DFT results

cubic perovskite KMgF₃, copper-for-magnesium substitution, 1 in 7
functional: GGA-PBE
cell parameter a: 4.058 Å
mean dopant–neighbour distance over the 6 closest atoms: 2.059 Å
change in average atomic volume: 0.584 %

zinc-blende InP in F-43m
functional: DFT-LDA
cell parameter a: 5.833 Å
theoretical density: 4.878 g/cm3
average nearest-neighbour interatomic distance: 2.526 Å
mean separation ⟨d⟩ between phosphorus and its 4 closest neighbors: 2.526 Å
expt.: a = 5.87 Å (cubic, single crystal), density = 4.81 g/cm³ (cubic, 300 K)

tetragonal CaTiO₃ in I4/mcm
functional: GGA-PBE
cell parameter a: 5.415 Å
c-axis length: 7.839 Å
theoretical density: 3.929 g/cm3
average nearest-neighbour interatomic distance: 2.060 Å
mean separation ⟨d⟩ between titanium and its 6 closest neighbors: 1.964 Å
expt.: a = 5.498, c = 7.783 Å (tetragonal, high-temperature phase, between 1498 and 1634 K); CaTiO3 (perovskite, Pnma): density = 3.98 g/cm³

Al4 As3 Sb1 in P-43m
functional: GGA-PBE
cell parameter a: 5.859 Å

In1 Li5 Tl1 in R3m, tin-for-thallium substitution, 1 in 4
functional: DFT-LDA
cell parameter a: 4.556 Å
c-axis length: 19.76 Å
mean dopant–neighbour distance over the 14 closest atoms: 2.970 Å
change in average atomic volume: -0.237 %

As1 In2 Pt8 in P4/mmm, lead-for-indium substitution, 1 in 8
functional: r²SCAN
cell parameter a: 4.017 Å
c-axis length: 11.23 Å
mean dopant–neighbour distance over the 12 closest atoms: 2.891 Å
change in average atomic volume: 0.548 %

C1 Ga1 Ta2, (10-10) thin film, about 8 Å thick (on the ordered crystal's own axes)
functional: GGA-PBEsol
cell parameter a: 3.096 Å
b lattice parameter: 13.53 Å
average nearest-neighbour interatomic distance: 2.276 Å
separation of the outermost nuclei along the surface normal: 6.921 Å

CuBiSCl2 in Cmcm, Se substituting for S, 1 in 6
functional: PBE+D3(BJ)
cell parameter a: 4.022 Å
b lattice parameter: 12.57 Å
c-axis length: 8.493 Å
mean dopant–neighbour distance over the 2 closest atoms: 2.397 Å
change in average atomic volume: 1.285 %

TiRuO4 in Cmmm, N substituting for O (next to 2 Ru and 1 Ti), 12.5% N
functional: GGA-PBE
cell parameter a: 6.557 Å
b lattice parameter: 6.830 Å
c-axis length: 2.986 Å
mean dopant–neighbour distance over the 3 closest atoms: 1.949 Å
change in average atomic volume: 3.310 %

PbGeSTe in R3m, As substituting for Te, 14.3% As
functional: r²SCAN
cell parameter a: 4.137 Å
c-axis length: 22.12 Å
mean dopant–neighbour distance over the 3 closest atoms: 2.569 Å
change in average atomic volume: -1.830 %

Br6 Fe1 Ni2 in C2/m
functional: rev-vdW-DF2
cell parameter a: 12.40 Å
b lattice parameter: 3.653 Å
c-axis length: 10.44 Å
theoretical density: 5.094 g/cm3
average nearest-neighbour interatomic distance: 2.545 Å
interaxial angle β in the conventional cell: 115.9 degrees

t-ZrO₂, hydrogen-for-oxygen substitution, 1 in 16
functional: GGA-PBEsol
cell parameter a: 3.586 Å
c-axis length: 5.138 Å
mean dopant–neighbour distance over the 2 closest atoms: 2.027 Å
change in average atomic volume: -0.744 %